Calculated properties

With rev-vdW-DF2, we obtain for Hf2N (Pnnm) a lowest zone-center optical phonon frequency (negative if imaginary) of 63.87 cm⁻¹.
Calculations on CaC2-type yttrium dicarbide (under biaxial strain of -2% in the (001) plane) with HSE06 hybrid DFT yield a lowest zone-center optical phonon frequency (negative if imaginary) of 367.4 cm⁻¹.
With DFT (PBEsol), we obtain for Mg3HgO4 (P-6m2) (remark: doubtful: two programs disagree under PBEsol) a lowest zone-center optical phonon frequency (negative if imaginary) of -166.2 cm⁻¹.
With r2SCAN meta-GGA, we obtain for ordered MgSe₀.₅Te₀.₅ (I4̄2d, tetragonal) (under biaxial strain of +1.2% in the (001) plane) a lowest zone-center optical phonon frequency (negative if imaginary) of 69.56 cm⁻¹, a one-third of the trace of the high-frequency dielectric tensor of 4.668, an isotropically averaged refractive index n(λ → ∞) of 2.160 and an optical anisotropy Δn (n_e − n_o) of -0.005.
With SevenNet-0 (machine-learned potential), we obtain for AgAuSn (I4mm, tetragonal) a lowest zone-center optical phonon frequency (negative if imaginary) of 53.17 cm⁻¹.
Calculations on V₃Re₅ (P4/mmm, tetragonal) with DFT (PBEsol) yield a lowest zone-center optical phonon frequency (negative if imaginary) of 74.36 cm⁻¹, an ab-plane electron-phonon resistivity at 300 K of 17.36 μΩ cm, a c-axis electron-phonon resistivity at 300 K of 26.32 μΩ cm, an EPC constant λ of 0.673 and a conduction-electron mean free path at 300 K of 4.444 nm.
Calculations on LiRh₂In (Fm3̄m, cubic) with PET-OMat-S (machine-learned potential) yield a lowest zone-center optical phonon frequency (negative if imaginary) of 135.6 cm⁻¹.
Calculations on Sc₂InN₃ (Immm, orthorhombic) (under biaxial strain of -0.8% in the (010) plane) with DFT (PBEsol) yield a lowest zone-center optical phonon frequency (negative if imaginary) of 142.6 cm⁻¹, a Tr(κ_L)/3 at 300 K of 15.10 W/(m K) and a mean phonon thermal conductivity κ_ph at 300 K, excluding phonon-isotope scattering of 15.12 W/(m K).
With r2SCAN meta-GGA, we obtain for Co₃ZnAl₂ (P4/mmm, tetragonal) a lowest zone-center optical phonon frequency (negative if imaginary) of 163.1 cm⁻¹.
Calculations on ordered Si₀.₅Ge₀.₁₂₅Sn₀.₃₇₅ (Pmm2, orthorhombic) (under biaxial strain of +0.8% in the (010) plane) with DFT (PBEsol) yield a lowest zone-center optical phonon frequency (negative if imaginary) of 62.04 cm⁻¹.
With DFT (PBEsol), we obtain for InAl3AsSb3 (R3m) a lowest zone-center optical phonon frequency (negative if imaginary) of 31.89 cm⁻¹.
Calculations on AlInWO₆ (P312, trigonal) (under biaxial strain of +1% in the (101̄0) plane) with r2SCAN meta-GGA yield a lowest zone-center optical phonon frequency (negative if imaginary) of 114.8 cm⁻¹, a one-third of the trace of the high-frequency dielectric tensor of 5.275 and an isotropically averaged refractive index n(λ → ∞) of 2.297.